1. KMn2SbSe (space group I4mm, no. 107), transition: Néel: r2SCAN+rVV10 fit to orders Curie–Weiss temperature ΘCW from exchange parameters fitted to magnetic orderings -1912 K, spin-wave bandwidth (total-energy mapping method) 166 meV